First-principles data

Fe₄Pt(101) surface (I4/m, No. 87), Fe termination above Fe and Pt / r2SCAN meta-GGA / mean of the two principal surface stresses (tension positive) 3.7 N/m